At the DFT (PBE) level, tetragonal SrPbRu₂O₆ in I4̄2m shows an E_f of -1.4 eV atom⁻¹.

At the WC level, tetragonal NbTaCo₆ in P4/mmm shows a calculated band gap of 0.0 eV.

At the DFT (PBE) level, defect chalcopyrite zinc thiogallate shows a harmonic mean of the directional hole effective masses of 0.469 m_e.

At the HSE03 level, NaCu3O2 in R-3m (at 2.5 GPa) shows a calculated band gap of 2.5 eV.

At the PBE+D3(BJ) level, Hf4SSe7 in Cm (+2.4% biaxial strain in the (100) plane) shows a V/N of 25 Å³/atom.

According to DFT (PBEsol), monoclinic Fe₂CoNi in P2/m has a near-Fermi-level density of states (DOS, window half-width ≈ 0.2 eV) of 0.963 states/eV per atom, a ⟨v_F⟩ of 2.669 10⁵ m/s, a spin polarisation near the Fermi level of -67.66 % and a maximum local spin moment of 2.675 Bohr magnetons.

At the DFT (PBEsol) level, rhombohedral ZrTaC₂ in R3̄m shows a V/N of 12 Å³/atom.

At the DFT (PBEsol) level, rhombohedral NbTaCSi in R3m shows a near-Fermi-level density of states (DOS, window half-width ≈ 0.2 eV) of 0.666 states/eV per atom and a ⟨v_F⟩ of 5.092 10⁵ m/s.

At the DFT (PBE) level, orthorhombic NbW₂MoSi₈ in Cmmm (-1.5% (100) biaxial strain) (remark: doubtful: the average over energy may be far from the value at the Fermi level itself, and can even change the other way) shows a near-Fermi-level density of states (DOS, window half-width ≈ 0.4 eV) of 0.224 states/eV per atom.

According to DFT (PBEsol), rhombohedral Li₂TaSbO₆ in R3 (shear strain of +1.5% between the [0001] and [112̄0] directions) (remark: without LO-TO splitting) has an ω_max(Γ) of 848 cm-1.

According to DFT (PBE), MgZnF4 in Cmmm (+3% shear strain between [010] and [001]) has a wavenumber of the lowest-lying optical phonon at the Brillouin zone centre (negative if imaginary) of 78.36 cm-1 and an average ε_∞ of 2.219.

At the PBE+U level, monoclinic NaCr₂F₇ in C2/c shows a V/N of 13 Å³/atom.